Computed values

1. an extra C atom in amorphous Ta4N, mean over cells: DFT-r2SCAN (remark: not checked against measurements; a cell of the glass isn't fully settled; the settled glass's own saddles weren't calculated, which makes the barrier unsure; a most stable site has a host atom moved to another place, and a lower one may have been missed; the glass itself settled at a site, which makes this unsure; a learned potential made the glass) zero-point correction to the activation energy of diffusion -0.02 eV